When Na2TlSbBr6 (R3, rhombohedral) is calculated with r2SCAN+rVV10, the VB1–VB2 splitting is 0.82 eV. We ran r²SCAN on Li3Er2ScSe6 (C2/m) and found that its VB1–VB2 splitting is 0.00 eV. When Al(SO4)(OH) (C2/c) is calculated with r²SCAN, the VB1–VB2 splitting is 0.25 eV. We ran r²SCAN on K3Be2PaO6 (P-3m1) and found that its VB1–VB2 splitting is 0.41 eV. We ran r2SCAN+rVV10 on InS (R3m) and found that its VB1–VB2 splitting is 1.33 eV. When AuRh(SO4)2 (C2/m) is calculated with r²SCAN, the VB1–VB2 splitting is 0.26 eV. When CsScH2As2O8 (P-1, triclinic) is calculated with r²SCAN, the VB1–VB2 splitting is 0.00 eV. We ran r2SCAN+rVV10 on CsSrPSe4 (P21/m) and found that its VB1–VB2 splitting is 0.12 eV. When Rb5NbS4Cl2 (Amm2, orthorhombic) is calculated with r2SCAN+rVV10, the VB1–VB2 splitting is 0.07 eV. We ran r2SCAN+rVV10 on CsK2TaTe4 (I-42m, tetragonal) and found that its VB1–VB2 splitting is 0.14 eV. We ran r2SCAN+rVV10 on Mo2Se3S (P-6m2, hexagonal) and found that its VB1–VB2 splitting is 0.01 eV. When Ba3TiO5 (I4/mcm, tetragonal) is calculated with r²SCAN, the VB1–VB2 splitting is 0.00 eV.